DFT results

single H2 molecule on a pristine freestanding hexagonal SiO2 bilayer, at the top of the permeation barrier | r2SCAN+rVV10 | pore widening as mean in-plane displacement of the nearest O atoms away from the guest: 0.02 angstrom | pore widening as mean in-plane displacement of the nearest Si atoms away from the guest: 0.01 angstrom